rhombohedral Cu3Se2 (space group R32)
functional: MACE-MPA-0 (machine-learned potential)
elastic constant C44: 19.14 GPa
Poisson's ratio (Hill average): 0.332
longitudinal speed of sound in a polycrystal: 3.564 km/s
transverse speed of sound in a polycrystal: 1.788 km/s
elastic Debye temperature: 230.2 K

tetragonal Sn8Cu2AuAg (space group I4/mmm)
functional: SevenNet-l3i5 (machine-learned potential)
elastic constant C44: 1.32 GPa
Poisson's ratio (Hill average): 0.457

trigonal ZrCaTeO6 (space group P312)
functional: PET-MAD-S 1.6 (machine-learned potential)
elastic constant C44: 40.24 GPa
Poisson's ratio (Hill average): 0.288
longitudinal speed of sound in a polycrystal: 5.934 km/s
transverse speed of sound in a polycrystal: 3.236 km/s
elastic Debye temperature: 448.6 K

Ti3Co2In3 (space group P-62m)
functional: MACE-MPA-0 (machine-learned potential)
elastic constant C44: 52.66 GPa
Poisson's ratio (Hill average): 0.311
longitudinal speed of sound in a polycrystal: 5.040 km/s
transverse speed of sound in a polycrystal: 2.640 km/s
elastic Debye temperature: 344.5 K

tetragonal GaNiAu2 (space group P4/mmm)
functional: PET-OMat-S (machine-learned potential)
elastic constant C44: 45.64 GPa
Poisson's ratio (Hill average): 0.399
longitudinal speed of sound in a polycrystal: 3.546 km/s
transverse speed of sound in a polycrystal: 1.454 km/s
elastic Debye temperature: 196.8 K

HfZrRh2As2 (space group R3m)
functional: PET-MAD-S 1.6+D3(BJ) (machine-learned potential)
elastic constant C44: 51.60 GPa
Poisson's ratio (Hill average): 0.336
longitudinal speed of sound in a polycrystal: 4.972 km/s
transverse speed of sound in a polycrystal: 2.471 km/s
elastic Debye temperature: 313.0 K

trigonal Ag2PdBr6 (space group P-31m)
functional: DFT (PBEsol)
elastic constant C44: 10.28 GPa
Poisson's ratio (Hill average): 0.406
longitudinal speed of sound in a polycrystal: 3.377 km/s
transverse speed of sound in a polycrystal: 1.344 km/s
elastic Debye temperature: 155.8 K

rhombohedral Al2In3As3P2 (space group R3m)
functional: PET-OMat-S+D3(BJ) (machine-learned potential)
elastic constant C44: 26.89 GPa
Poisson's ratio (Hill average): 0.293
Vickers hardness (empirical estimate): 4.670 GPa
longitudinal speed of sound in a polycrystal: 4.816 km/s
transverse speed of sound in a polycrystal: 2.605 km/s
elastic Debye temperature: 296.2 K

rhombohedral Zn3Mg2S4Te (space group R3m)
functional: DFT (PBEsol)
elastic constant C44: 8.13 GPa
Poisson's ratio (Hill average): 0.370
longitudinal speed of sound in a polycrystal: 4.730 km/s
transverse speed of sound in a polycrystal: 2.149 km/s
elastic Debye temperature: 256.6 K

Cd2Hg5Te7 (space group R3m)
functional: DFT (PBEsol)
elastic constant C44: 12.16 GPa
Poisson's ratio (Hill average): 0.349
longitudinal speed of sound in a polycrystal: 2.876 km/s
transverse speed of sound in a polycrystal: 1.384 km/s
elastic Debye temperature: 142.4 K

hexagonal InAgTi4N2 (space group P-6m2)
functional: PET-OMat-S (machine-learned potential)
elastic constant C44: 60.33 GPa
Poisson's ratio (Hill average): 0.267
longitudinal speed of sound in a polycrystal: 5.932 km/s
transverse speed of sound in a polycrystal: 3.347 km/s
elastic Debye temperature: 458.0 K

cubic IrTaSi (space group F-43m)
functional: DFT (PBEsol)
elastic constant C44: 110.5 GPa
Poisson's ratio (Hill average): 0.327
longitudinal speed of sound in a polycrystal: 5.171 km/s
transverse speed of sound in a polycrystal: 2.624 km/s
elastic Debye temperature: 339.9 K

tetragonal MoW2Ta2 (space group I4mm)
functional: MACE-MPA-0 (machine-learned potential)
elastic constant C44: 88.94 GPa
Poisson's ratio (Hill average): 0.342
longitudinal speed of sound in a polycrystal: 5.274 km/s
transverse speed of sound in a polycrystal: 2.587 km/s
elastic Debye temperature: 338.1 K

cubic RhWTa2 (space group Fm-3m)
functional: HSE06 hybrid DFT
elastic constant C44: 104.9 GPa
Poisson's ratio (Hill average): 0.316
longitudinal speed of sound in a polycrystal: 4.958 km/s
transverse speed of sound in a polycrystal: 2.570 km/s
elastic Debye temperature: 338.1 K

KLi2Sb (space group Fm-3m)
functional: DFT (PBEsol)
elastic constant C44: 13.59 GPa
Poisson's ratio (Hill average): 0.236
longitudinal speed of sound in a polycrystal: 3.935 km/s
transverse speed of sound in a polycrystal: 2.312 km/s
elastic Debye temperature: 269.9 K

tetragonal ScAsSe (space group I4/mmm)
functional: PET-OMat-S (machine-learned potential)
elastic constant C44: 37.74 GPa
Poisson's ratio (Hill average): 0.234
longitudinal speed of sound in a polycrystal: 5.116 km/s
transverse speed of sound in a polycrystal: 3.013 km/s
elastic Debye temperature: 366.6 K

hexagonal Ni5Fe (space group P-6m2)
functional: PET-OMat-S (machine-learned potential)
elastic constant C44: 61.46 GPa
Poisson's ratio (Hill average): 0.303
longitudinal speed of sound in a polycrystal: 5.614 km/s
transverse speed of sound in a polycrystal: 2.986 km/s
elastic Debye temperature: 447.5 K

rhombohedral Al2In3P4As (space group R3m)
functional: PET-MAD-S 1.6 (machine-learned potential)
elastic constant C44: 30.12 GPa
Poisson's ratio (Hill average): 0.282
Vickers hardness (empirical estimate): 5.245 GPa
longitudinal speed of sound in a polycrystal: 5.271 km/s
transverse speed of sound in a polycrystal: 2.905 km/s
elastic Debye temperature: 333.7 K

half-Heusler PbPtZr
functional: DFT (PBEsol)
elastic constant C44: 63.10 GPa
Poisson's ratio (Hill average): 0.313
longitudinal speed of sound in a polycrystal: 4.147 km/s
transverse speed of sound in a polycrystal: 2.163 km/s
elastic Debye temperature: 256.9 K

Ti4FeNi (space group P4/mmm)
functional: PET-OMat-S (machine-learned potential)
elastic constant C44: 62.38 GPa
Poisson's ratio (Hill average): 0.311
longitudinal speed of sound in a polycrystal: 6.114 km/s
transverse speed of sound in a polycrystal: 3.199 km/s
elastic Debye temperature: 438.3 K

tetragonal Al2IrNb (space group P4/mmm)
functional: PET-OMAD-S (machine-learned potential)
elastic constant C44: 122.0 GPa
Poisson's ratio (Hill average): 0.286
longitudinal speed of sound in a polycrystal: 5.597 km/s
transverse speed of sound in a polycrystal: 3.062 km/s
elastic Debye temperature: 413.3 K

tetragonal Au3Nb (space group P4/nmm)
functional: MACE-MPA-0 (machine-learned potential)
remark: doubtful: the cell is unstable against strain in DFT
elastic constant C44: 42.39 GPa
Poisson's ratio (Hill average): 0.417

tetragonal TaLuO4 (space group I-4m2)
functional: MACE-MPA-0 (machine-learned potential)
remark: doubtful: the cell is unstable against strain in DFT
elastic constant C44: 31.12 GPa
Poisson's ratio (Hill average): 0.369
longitudinal speed of sound in a polycrystal: 5.401 km/s
transverse speed of sound in a polycrystal: 2.459 km/s
elastic Debye temperature: 338.8 K

hexagonal Fe2CuAgO4 (space group P-6m2)
functional: r2SCAN meta-GGA
remark: doubtful: it relaxed to a cell whose proportions differ from the given one's by over 8%
elastic constant C44: 14.20 GPa
largest spin moment on one atom: 4.053 μB
Poisson's ratio (Hill average): 0.373

tetragonal Ni2NbSi2 (space group I4/mmm)
functional: PET-OMat-S (machine-learned potential)
elastic constant C44: 89.91 GPa
Poisson's ratio (Hill average): 0.322
longitudinal speed of sound in a polycrystal: 6.546 km/s
transverse speed of sound in a polycrystal: 3.355 km/s
elastic Debye temperature: 475.9 K

tetragonal ZrGeO4 (space group I41/amd)
functional: PET-OMAD-S (machine-learned potential)
elastic constant C44: 84.04 GPa
highest zone-centre vibration of the computed cell: 873.1 cm⁻¹
Poisson's ratio (Hill average): 0.318
longitudinal speed of sound in a polycrystal: 7.546 km/s
transverse speed of sound in a polycrystal: 3.899 km/s
elastic Debye temperature: 572.2 K

Ag2HgSe4 (space group I41/a)
functional: DFT (PBEsol)
elastic constant C44: 1.37 GPa
Poisson's ratio (Hill average): 0.433

Ti2N2O (space group I4/mmm)
functional: PET-MAD-S 1.6 (machine-learned potential)
elastic constant C44: 29.10 GPa
Poisson's ratio (Hill average): 0.374

AgInSiS4 (space group I-4)
functional: PET-OMat-S (machine-learned potential)
elastic constant C44: 25.29 GPa
Poisson's ratio (Hill average): 0.243
longitudinal speed of sound in a polycrystal: 3.860 km/s
transverse speed of sound in a polycrystal: 2.248 km/s
elastic Debye temperature: 259.6 K

trigonal Ir2RuSi2 (space group P-3m1)
functional: PET-MAD-S 1.6 (machine-learned potential)
elastic constant C44: 120.4 GPa
Poisson's ratio (Hill average): 0.306
longitudinal speed of sound in a polycrystal: 5.136 km/s
transverse speed of sound in a polycrystal: 2.717 km/s
elastic Debye temperature: 375.0 K

tetragonal In4TiN5 (space group I-4m2)
functional: PET-MAD-S 1.6 (machine-learned potential)
elastic constant C44: 81.40 GPa
Poisson's ratio (Hill average): 0.322
longitudinal speed of sound in a polycrystal: 5.878 km/s
transverse speed of sound in a polycrystal: 3.013 km/s
elastic Debye temperature: 408.6 K

PdAl5 (space group I4/mcm)
functional: PET-MAD-S 1.6 (machine-learned potential)
elastic constant C44: 44.23 GPa
Poisson's ratio (Hill average): 0.284
longitudinal speed of sound in a polycrystal: 6.396 km/s
transverse speed of sound in a polycrystal: 3.510 km/s
elastic Debye temperature: 456.1 K